Within r²SCAN, Cr1 Cu3 in Pm-3m (remark: not the ground state) is found to have a density of states N(E) averaged over approximately E_F ± 0.4 eV of 0.425 states/eV per atom, a near-E_F spin polarization of -1.38 % and a maximum local spin moment of 3.742 μ_B. Within r²SCAN, Zr3GaC in Cmcm is found to have a density of states N(E) averaged over approximately E_F ± 0.4 eV of 0.616 states/eV per atom.